Simulation summary

| crystal | space group | system | functional | remark | E<sub>vac</sub> − E<sub>F</sub> [eV] |
|---|---|---|---|---|---|
| IrPd<sub>3</sub>As<sub>8</sub> (iridium palladium arsenide) | R-3 | (0001) face, film thickness 3.5 Å | r2SCAN+SOC | doubtful: the cells may differ in a second way, such as a distortion that only some of them made, so their differences needn't come from the stated change | 4.9 |
| Mn<sub>3</sub>P (manganese phosphide) | Cmcm | (001) face, film thickness 3.4 Å | HSE06 hybrid DFT | not the ground state | 3.6 |
| Ti3InN | C2/m | (010) surface, 8.3 Å film | HSE06 hybrid DFT | - | 3.8 |
| Ni<sub>2</sub>Au<sub>3</sub>CuSn<sub>6</sub> intermetallic | P-31m | (11-20) face, film thickness 7.2 Å | AM05 | - | 4.0 |
| ScMo<sub>5</sub> intermetallic | Cmmm | (010) face, film thickness 9.6 Å | DFT (PBEsol) | - | 4.0 |
| LaAgAl<sub>4</sub>Ge<sub>2</sub> (lanthanum silver aluminum germanide) | R-3m | (10-10) face, film thickness 4.9 Å | HISS | - | 4.5 |
| MnAl<sub>5</sub> intermetallic | P-62m | (10-10) face, film thickness 8.1 Å | DFT-LDA | - | 3.9 |
| Hf<sub>2</sub>SiAsTe<sub>2</sub> | P-4m2 | nanosheet, 2L | r2SCAN meta-GGA | - | 4.5 |
| CaPtGa2 | Cmcm | (010) surface, 10.1 Å film | HSE06 hybrid DFT | - | 2.8 |
| Ti<sub>4</sub>SiC<sub>2</sub>Sb | P-6m2 | (11-20) face, film thickness 4.7 Å | optPBE-vdW | - | 4.0 |
| Ti<sub>2</sub>GaN (titanium gallium nitride) | R3m | (11-20) face, film thickness 4.4 Å | r2SCAN meta-GGA | - | 3.5 |
| Ta<sub>8</sub>Nb<sub>5</sub> intermetallic | P-1 | (100) face, film thickness 10.5 Å | DFT (PBEsol) | - | 4.2 |
| LuBiO<sub>2</sub> (lutetium bismuth oxide) | R-3m | (11-20) face, film thickness 6.8 Å | vdW-DF-cx | doubtful | 2.8 |
| Co<sub>2</sub>CuAl<sub>4</sub> intermetallic | I4/mmm | (101) face, film thickness 11.0 Å | DFT (PBEsol) | - | 4.2 |
| ordered Zr<sub>0.75</sub>Ti<sub>0.25</sub>S<sub>2</sub> | - | neutral S-site vacancy (next to 3 Zr) in a sheet, 36-atom simulation cell | DFT (PBEsol) | doubtful | 5.3 |
| CrRh<sub>2</sub> intermetallic | - | (10-10) slab, t ≈ 12 Å, outermost Rh atoms replaced with Pt | r2SCAN meta-GGA | doubtful | 4.9 |
| Cs2BiF6 | Fm-3m | (111) surface, 16.1 Å film | r2SCAN+SOC | - | 5.6 |
| LuSn<sub>2</sub> intermetallic | - | (001) slab, t ≈ 8 Å, outermost Lu atoms replaced with Sc | r2SCAN+SOC | - | 4.1 |
| NbIr4Al5 | P4/mmm | (110) surface, 6.3 Å film | r2SCAN+SOC | - | 4.8 |
| Y<sub>3</sub>Ge<sub>2</sub> (yttrium germanide) | P4/mbm | (100) face, film thickness 11.3 Å | r2SCAN+D3(BJ) | - | 3.1 |
| Au<sub>3</sub>Ag<sub>4</sub> intermetallic | Immm | (010) face, film thickness 10.2 Å | DFT (PBEsol) | - | 4.7 |
| ScNiAl<sub>2</sub> intermetallic | Cmcm | (001) face, film thickness 13.3 Å | r2SCAN meta-GGA | - | 4.0 |
| IrCo<sub>5</sub> intermetallic | Cm | (010) face, film thickness 6.4 Å | r2SCAN meta-GGA | - | 4.6 |
| TaWMo<sub>2</sub> intermetallic | Imm2 | (010) face, film thickness 6.7 Å | r2SCAN+SOC | - | 4.8 |
| TaSe<sub>3</sub> (tantalum selenide) | P2<sub>1</sub>/m | nanosheet, thickness 1 layer | rev-vdW-DF2 | - | 5.2 |
| HfPdCu intermetallic | - | (110) slab, t ≈ 7 Å, outermost Cu atoms replaced with Co | DFT (PBEsol) | - | 4.4 |
| Pt5Al | P4/mmm | (110) surface, 9.8 Å film | rev-vdW-DF2 | - | 5.6 |
| LaYAgZn intermetallic | F-43m | (110) face, film thickness 7.7 Å | HSE06 hybrid DFT | - | 3.1 |
| WSi<sub>2</sub>C<sub>3</sub> | - | (010) slab, about 14 Å thick, orientation given in the ordered crystal's axes, with tin in place of the outermost carbon | HISS | - | 4.1 |
| WSi | P4/nmm | (100) surface, 11.0 Å film | r2SCAN meta-GGA | - | 4.3 |
| NiFe intermetallic | I4<sub>1</sub>/amd | (001) face, film thickness 12.4 Å | DFT (PBEsol) | - | 4.8 |
| TiRh<sub>2</sub>Si (titanium rhodium silicide) | I4/mmm | (100) face, film thickness 7.8 Å | HSE06 hybrid DFT | - | 4.2 |